DFT results

Pt-Au compound Pt3Au5 (P4mm, tetragonal), with the lattice vectors of Ni3Au5; LDA; density of states within about 0.2 eV of the Fermi energy: 0.640 states/eV per atom
ZrTiN2 (P4/mmm); GGA-PBE; density of states within about 0.2 eV of the Fermi energy: 0.428 states/eV per atom; mean Fermi speed: 7.138 10⁵ m/s
Ni6SbSe2 (I4mm); WC; density of states within about 0.2 eV of the Fermi energy: 0.893 states/eV per atom
InGaAsBi (Pmm2, orthorhombic), -2.4% (100) biaxial strain; LDA (remark: doubtful); density of states within about 0.2 eV of the Fermi energy: 0.089 states/eV per atom
PbGe9 (lead germanide) (Imm2, orthorhombic); GFN1-xTB (tight binding); density of states within about 0.2 eV of the Fermi energy: 0.046 states/eV per atom
rutile WO2; LDA; density of states within about 0.2 eV of the Fermi energy: 0.291 states/eV per atom
NbV2MoSe6 (niobium vanadium molybdenum selenide) (R3, rhombohedral); optB86b-vdW; density of states within about 0.2 eV of the Fermi energy: 0.691 states/eV per atom; spin polarisation of the electronic states near the Fermi level: 19.33 %; maximum local spin moment: 1.143 Bohr magnetons
fcc Ir (Fm-3m); r²SCAN; density of states within about 0.2 eV of the Fermi energy: 0.882 states/eV per atom; mean Fermi speed: 8.178 10⁵ m/s
CsBaSb4 (cesium barium antimonide) (Pm, monoclinic), -1% (100) biaxial strain; PBE+D3; density of states within about 0.2 eV of the Fermi energy: 0.286 states/eV per atom
Pd-Fe compound PdFe2 (P63/mmc, hexagonal); GGA-PBE; density of states within about 0.2 eV of the Fermi energy: 1.060 states/eV per atom; spin polarisation of the electronic states near the Fermi level: -75.50 %; maximum local spin moment: 2.954 Bohr magnetons
Fe4PbSi3 (R3); GGA-PBE; density of states within about 0.2 eV of the Fermi energy: 0.875 states/eV per atom; spin polarisation of the electronic states near the Fermi level: -69.40 %; maximum local spin moment: 1.350 Bohr magnetons
V6SiAs (Pm-3), -1% uniaxial strain along [001]; GGA-PBEsol; density of states within about 0.2 eV of the Fermi energy: 1.060 states/eV per atom
VMnAsP (P3m1, trigonal), at 6 GPa; optB86b-vdW; density of states within about 0.2 eV of the Fermi energy: 0.711 states/eV per atom; mean Fermi speed: 2.270 10⁵ m/s; spin polarisation of the electronic states near the Fermi level: 10.12 %; maximum local spin moment: 1.597 Bohr magnetons
WNbTe4 (tungsten niobium telluride), free-standing 2D crystal; GGA-PBEsol; density of states within about 0.2 eV of the Fermi energy: 0.674 states/eV per atom
ZrTi3TaN5 (zirconium titanium tantalum nitride) (I4mm, tetragonal); AM05; density of states within about 0.2 eV of the Fermi energy: 0.401 states/eV per atom
GeSi3C4 (Pmm2, orthorhombic), at 2 GPa; r²SCAN+rVV10; density of states within about 0.2 eV of the Fermi energy: 0.173 states/eV per atom
α-WB (I41/amd), -1.5% uniaxial strain along [001]; r²SCAN; density of states within about 0.2 eV of the Fermi energy: 0.282 states/eV per atom; elastic strain energy: 3.792 meV atom⁻¹; applied uniaxial stress (σ > 0 for tension): -7.804 GPa
Co-Pt-Ni compound Co2PtNi (Cmmm, orthorhombic); GGA-PBE; density of states within about 0.2 eV of the Fermi energy: 1.146 states/eV per atom; mean Fermi speed: 3.073 10⁵ m/s; spin polarisation of the electronic states near the Fermi level: -70.99 %; maximum local spin moment: 1.765 Bohr magnetons; direction-averaged ω_p: 6.165 eV; direction-averaged ρλ: 6.526 10⁻¹⁶ Ω m²
TaO2 (tantalum oxide) (I41/amd, tetragonal), at 6 GPa; PW91; density of states within about 0.2 eV of the Fermi energy: 0.210 states/eV per atom
Nb-Ag compound NbAg (P4/mmm, tetragonal), -1.5% (001) biaxial strain; optB88-vdW; density of states within about 0.2 eV of the Fermi energy: 0.856 states/eV per atom; mean Fermi speed: 5.784 10⁵ m/s
D03 GaFe3; GGA-PBEsol; density of states within about 0.2 eV of the Fermi energy: 0.821 states/eV per atom; mean Fermi speed: 2.558 10⁵ m/s; spin polarisation of the electronic states near the Fermi level: -41.14 %; arithmetic mean of the Voigt and Reuss shear moduli: 70.86 GPa; Young's modulus (Voigt–Reuss–Hill average): 190.3 GPa; elastic tensor component C11: 230.0 GPa
Ca-Co-Ag compound Ca2CoAg (P4/mmm, tetragonal), +1% (001) biaxial strain; revPBE; density of states within about 0.2 eV of the Fermi energy: 1.138 states/eV per atom; mean Fermi speed: 2.265 10⁵ m/s; spin polarisation of the electronic states near the Fermi level: -67.53 %; maximum local spin moment: 1.298 Bohr magnetons; elastic strain energy: 1.050 meV atom⁻¹; average in-plane normal stress (+ tensile, − compressive): 0.593 GPa
In-Au-Pd-Sn compound InAuPdSn (P3m1, trigonal); r²SCAN; density of states within about 0.2 eV of the Fermi energy: 0.479 states/eV per atom; mean Fermi speed: 8.268 10⁵ m/s
Ti2CN (Pmmn, orthorhombic), +1.6% [100] uniaxial strain, lateral dimensions fixed; GGA-PBEsol; density of states within about 0.2 eV of the Fermi energy: 0.288 states/eV per atom; elastic strain energy: 4.004 meV atom⁻¹; applied uniaxial stress (σ > 0 for tension): 8.468 GPa